DFT results

At the r2SCAN on HSE06 geometries level, a complex of a missing carbon atom and sulfur at the carbon position in 4H-silicon carbide (P63mc, hexagonal) (4H polytype, charge +1, spin 1/2, on the hexagonal site of C and the quasi-cubic site of C, about Cs symmetry, nucleus: Si with 3 C at 1.88 to 1.91 Å, with the most spin, mean of 2 alike) shows a spin-up minus spin-down electron count in the atom's Voronoi cell of 0.222 electrons.